First-principles data

Hf5Ti8Se12S14 in P-3m1; r2SCAN+rVV10 (remark: the magnetic order is undecided); largest atom-resolved magnetic moment 0.09 μB; μ0M 0.00 T; unsigned degree of spin polarisation at EF 51 %; ferromagnetic stabilization energy relative to the lowest competing magnetic order 2 meV per magnetic atom
LiBa24N8F23 in Cm; r2SCANh (remark: the magnetic order is undecided); largest atom-resolved magnetic moment 0.04 μB; μ0M 0.02 T
triclinic AuAs11S12Br12 in P1; HSE06+D3 (remark: the magnetic order is undecided); largest atom-resolved magnetic moment 0.43 μB; μ0M 0.03 T; ferromagnetic stabilization energy relative to the lowest competing magnetic order -0.3 meV per magnetic atom
La3SbN in Cmcm; r²SCAN; largest atom-resolved magnetic moment 0.12 μB; μ0M 0.00 T; unsigned degree of spin polarisation at EF 0.00 %
rhombohedral AgF2 in R-3m; r²SCAN (remark: the magnetic order is undecided); largest atom-resolved magnetic moment 0.58 μB; μ0M 0.29 T; ferromagnetic stabilization energy relative to the lowest competing magnetic order 4 meV per magnetic atom [experiment: AgF2 (orthorhombic, Pbca): ordered moment 0.66 μB (for Ag, 4.2 K)]
monoclinic HfCuF7 in P21; r2SCAN+rVV10; largest atom-resolved magnetic moment 1.25 μB; μ0M 0.00 T; ferromagnetic stabilization energy relative to the lowest competing magnetic order -3 meV per magnetic atom
triclinic Zr15CuBi16O56 in P1; r²SCAN (remark: the magnetic order is undecided); largest atom-resolved magnetic moment 0.21 μB; μ0M 0.01 T
orthorhombic Ti2AlO5 in Cmcm; r²SCAN; largest atom-resolved magnetic moment 0.34 μB; μ0M 0.13 T; unsigned degree of spin polarisation at EF 100 %; ferromagnetic stabilization energy relative to the lowest competing magnetic order 5 meV per magnetic atom
orthorhombic VZn2O4 in Imma; r2SCAN+U; largest atom-resolved magnetic moment 0.80 μB; μ0M 0.00 T; ferromagnetic stabilization energy relative to the lowest competing magnetic order -7 meV per magnetic atom
tetragonal TlNb8Hf4Si12Sb8Te4 in I4/mmm; r2SCAN+rVV10 (remark: the magnetic order is undecided); largest atom-resolved magnetic moment 0.08 μB; μ0M 0.01 T; unsigned degree of spin polarisation at EF 12 %
Ba2Ti3VAs4O2 in Cmmm; r²SCAN; largest atom-resolved magnetic moment 1.73 μB; μ0M 0.00 T; unsigned degree of spin polarisation at EF 0.00 %; ferromagnetic stabilization energy relative to the lowest competing magnetic order -79 meV per magnetic atom
Sc5As2Se in P4/nmm; r²SCAN (remark: the magnetic order is undecided); largest atom-resolved magnetic moment 0.29 μB; μ0M 0.05 T; unsigned degree of spin polarisation at EF 14 %; ferromagnetic stabilization energy relative to the lowest competing magnetic order 0.0 meV per magnetic atom
tetragonal Ca7LiTe8F48 in I4mm; r²SCAN (remark: the magnetic order is undecided); largest atom-resolved magnetic moment 0.16 μB; μ0M 0.01 T; ferromagnetic stabilization energy relative to the lowest competing magnetic order 0.0 meV per magnetic atom
monoclinic Ni2CuLaSr2Te2O12 in P21; r2SCAN+U; largest atom-resolved magnetic moment 1.70 μB; μ0M 0.00 T; ferromagnetic stabilization energy relative to the lowest competing magnetic order -16 meV per magnetic atom
triclinic Mn7Ag8PoF48 in P1; r2SCAN+U (remark: the magnetic order is undecided); largest atom-resolved magnetic moment 2.48 μB; μ0M 0.00 T; ferromagnetic stabilization energy relative to the lowest competing magnetic order -3 meV per magnetic atom
GdGe17Si6O47F in P1; r²SCAN (remark: the magnetic order is undecided); largest atom-resolved magnetic moment 6.77 μB; μ0M 0.08 T; ferromagnetic stabilization energy relative to the lowest competing magnetic order 0.0 meV per magnetic atom